Calculated properties

rhombohedral Ge7 Sb1 (R3m) | r²SCAN (remark: doubtful: the cell and its end members may not have kept one structure) | energy of mixing from Sb and Ge in the R-3m structure: 54.65 meV/atom
Ge5Sb3 (Pm-3m) | r²SCAN (remark: doubtful: the cell and its end members may not have kept one structure) | energy of mixing from Sb and Ge in the R-3m structure: 42.87 meV/atom